First-principles data

1. Ca5Ag2Bi (space group I4/mcm, #140), neutral Vac_Bi center, Bi-rich growth conditions: DFT-r2SCAN formation energy E_f 3.04 eV
2. GaGeSi4Se (space group P-3m1, #164): r²SCAN+rVV10 ρ_calc 3.64 g/cc, decomposition energy ΔE_d (compound minus competing phases) 2 meV atom⁻¹, atomisation energy per atom 4.34 eV atom⁻¹
3. LiAlCr2V2O8 (space group Cmc21): r²SCAN+U (remark: the magnetic order is undecided) maximum local magnetic moment 2.36 Bohr magnetons, magnetisation μ_0M 0.51 T, energetic preference for ferromagnetism over the lowest-lying alternative ordering -33 meV per magnetic atom
4. Li7BiTe2 (space group I4/mmm): r²SCAN+rVV10 cell volume per atom 21.1 A^3/atom
5. TaMo5N9(023) surface (space group Cm, #8): DFT-r2SCAN γ_surf 1.99 J/m²
6. AgCuSb2S4 (space group C2/c, #15): r²SCAN+D4 shear modulus of elasticity 14 GPa, elastic modulus (E) 35 GPa
7. Cs11Sb3O13 (space group P-1, #2), temperature: 1200: PET-MAD corrected by r²SCAN, by classical dynamics at 300 K linear thermal expansion coefficient at 300 K from molecular dynamics with a DFT-corrected potential 30.2 ppm/K
8. CaNiSb2 (space group I-42d, #122): RPBE (remark: relaxed again to a c axis 6% longer than its try's) H adsorption energy (RPBE) 0.01 eV
9. Rb2PdH4(101) surface (space group P4_2/mnm, #136): DFT-r2SCAN γ_surf 0.15 J/m²
10. Sr4GeN4(021) surface (space group C2/c, #15): DFT-r2SCAN ionization potential (IP) 1.86 eV
11. Ti16Ge8O47Te (space group P1, #1), NM calculation: DFT-HSE06 E_form -2.60 eV atom⁻¹
12. SrCa3Zr16C12N8(0001) surface (space group R-3m, #166): DFT-r2SCAN vacuum work function 2.68 eV
13. LiIrCuZn3 (space group P3m1, #156): DFT-r2SCAN shear modulus of elasticity 41 GPa, elastic modulus (E) 110 GPa
14. Rb10K9In(N3)20 (space group P1): derived from HSE06, and from the study of self-trapping (r²SCAN+rVV10, with the carrier's self-interaction removed), with any spin-orbit correction theoretical separation of the self-trapped hole level from the CBM (any SOC correction included in the gap) 1.91 eV
15. CuAuBi3 (space group P2_1/m, #11): r²SCAN+rVV10 total magnetic moment per atom 0.00 μ_B/atom
16. GdCu8Mg3VSi3Te4Se12 (space group Pm): DFT-HSE06 theoretical bandgap 1.03 eV